Calculated properties

compound & symmetry & case & functional & remark & result & measured \\
\hline
Mn$_{2}$FeSi (manganese iron silicide) & F$\bar{4}$3m, no. 216 & - & r²SCAN & not the ground state; without LO-TO splitting & highest Γ-point phonon frequency 334 cm-1 & - \\
Ba-Ir-Cu compound Ba$_{2}$IrCu & R3m, no. 160 & at a pressure of 2 GPa & LDA & doubtful: the average over energy may be far from the value at the Fermi level itself, and can even change the other way & electronic DOS in a window of about ±0.2 eV centered on the Fermi energy 0.405 states/eV per atom & - \\
HfCu3S4 & I-42m & - & optB88-vdW & - & electronic DOS in a window of about ±0.2 eV centered on the Fermi energy 1.060 states/eV per atom & - \\
InAl$_{2}$P$_{3}$ (indium aluminum phosphide) & P3m1, no. 156 & (0001) biaxial strain, ε = +0.5% & r²SCAN & - & theoretical minimum vertical band gap 2.420 eV & - \\
WNi3 & I4/mmm & at 5 GPa & MACE-MPA-0 (machine-learned potential) & without LO-TO splitting & highest Γ-point phonon frequency 245 cm-1 & - \\
Cd$_{2}$HgSeTe$_{2}$ & C2, no. 5 & - & PBEsol+D3(BJ) & - & theoretical minimum vertical band gap 0.644 eV & - \\
Pd-Cu-Bi compound PdCu$_{4}$Bi & F$\bar{4}$3m, no. 216 & - & PET-OMAD-S (machine-learned potential) & - & polycrystalline longitudinal elastic wave velocity v$_{l}$ 3.948 km s⁻¹; polycrystalline shear wave velocity 1.745 km s⁻¹; Debye temperature derived from elastic moduli 242.3 K & - \\
Ba3Ti2S6 & I4/mmm & - & MACE-MPA-0 (machine-learned potential) & - & lowest q = 0 optical phonon frequency ν$_{opt}$ (minus sign if imaginary) 43.07 cm-1 & - \\
Mn$_{6}$GaSn$_{2}$Si$_{3}$ (manganese gallium tin silicide) & Cmmm, no. 65 & at a pressure of 16 GPa & r²SCAN & - & electronic DOS in a window of about ±0.4 eV centered on the Fermi energy 0.727 states/eV per atom; spin polarization P close to the Fermi level -59.27 %; highest spin magnetic moment among all atomic sites 1.869 μ_B & - \\
Cd$_{3}$SnSe$_{4}$ (cadmium tin selenide) & I$\bar{4}$2m, no. 121 & +1% [100] uniaxial strain & r²SCAN+D3(BJ) & - & theoretical E$_{g}$ 1.24 eV & - \\
Zr$_{2}$TiS$_{5}$Se & Cm, no. 8 & - & r²SCAN+rVV10 & - & lowest q = 0 optical phonon frequency ν$_{opt}$ (minus sign if imaginary) 59.13 cm-1 & - \\
BaRa$_{3}$F$_{8}$ (barium radium fluoride) & Pm$\bar{3}$m, no. 221 & - & HSE06+BSE & - & real part of the complex refractive index at 589 nm with excitonic effects 1.605 & - \\
PoGa$_{2}$S$_{4}$ & I4/m, no. 87 & (001) biaxial strain, ε = +2.4% & r²SCAN & - & lowest q = 0 optical phonon frequency ν$_{opt}$ (minus sign if imaginary) 90.11 cm-1; average electronic part of the relative permittivity 6.322; direction-averaged n(0) 2.514; birefringence (n$_{e}$ − n$_{o}$) -0.379 & - \\
NaBa2O6I & Fm-3m & - & DD-RSH-CAM & - & theoretical minimum vertical band gap 6.683 eV & - \\
IrC$_{2}$ (iridium carbide) & Immm, no. 71 & - & r²SCAN & - & electronic DOS in a window of about ±0.4 eV centered on the Fermi energy 0.335 states/eV per atom; maximum zone-centre vibrational frequency of the computational cell 1509 cm-1 & - \\
monoclinic hafnium dioxide & P2$_{1}$/c, no. 14 & (010) biaxial strain, ε = +1% & r²SCAN & - & lowest q = 0 optical phonon frequency ν$_{opt}$ (minus sign if imaginary) 106.7 cm-1; orientation-averaged phonon thermal conductivity at room temperature 11.15 W/m-K; average lattice thermal conductivity of the isotopically pure crystal at room temperature 11.18 W/m-K & unstrained HfO2 (monoclinic, P21/c): thermal conductivity 1.67 W/(m K) (311 K) \\
V$_{2}$W$_{3}$N$_{5}$ (vanadium tungsten nitride) & P$\bar{6}$m2, no. 187 & - & GGA-PBEsol & - & B$_{0}$ 381 GPa & - \\
Zr-Ag-Al compound ZrAgAl & P$\bar{6}$m2, no. 187 & - & HSE & without LO-TO splitting & highest Γ-point phonon frequency 304 cm-1 & - \\
Hf2TiNbN & P4/mmm & - & r²SCAN & - & lowest q = 0 optical phonon frequency ν$_{opt}$ (minus sign if imaginary) 125.9 cm-1 & - \\
Ta6AgPd3 & Amm2 & - & GGA-PBEsol & - & theoretical E$_{g}$ 0.00 eV & - \\
KGaTe$_{2}$ (potassium gallium telluride) & I4/mcm, no. 140 & - & r²SCAN & - & maximum zone-centre vibrational frequency of the computational cell 226.6 cm-1 & - \\
Fe-Pd-Cu compound Fe$_{2}$Pd$_{3}$Cu & P4/mmm, no. 123 & - & SevenNet-l3i5 (machine-learned potential) & - & formation energy per atom -0.12 eV/atom & - \\
Cd$_{2}$MgHg$_{2}$ZnS$_{6}$ & Cm, no. 8 & (001) biaxial strain, ε = -3% & AM05+U & - & theoretical E$_{g}$ 0.85 eV & - \\
Eu-Cu-Sn compound EuCu$_{2}$Sn$_{2}$ & C2/m, no. 12 & in the CaCu$_{2}$Sn$_{2}$ lattice & HSE & doubtful & electronic DOS in a window of about ±0.2 eV centered on the Fermi energy 0.307 states/eV per atom & - \\